First-principles data

Task: estimate the DFT (PBE) result for InGa3Al2N6 (Cm) (+2% biaxial strain in the (001) plane, other dimensions held).
Answer: ⟨dNN⟩ 1.964 angstrom, minimum first-shell distance around Ga 1.955 angstrom and maximum first-shell bond length around gallium 2.055 angstrom